Simulation summary

An O atom (bonded to 2 Ga and 1 Zn at 1.83 to 2.00 Å) in InGaZnO4 quenched into the amorphous state at 270 K ps⁻¹ (non-defective cell, melt-quench realization 7) was studied in r2SCAN meta-GGA (remark: such values missed their lab check; a learned potential made the glass), where its nuclear quadrupole coupling constant C_Q of ¹⁷O equals 5.65 MHz and its ηQ equals 0.77.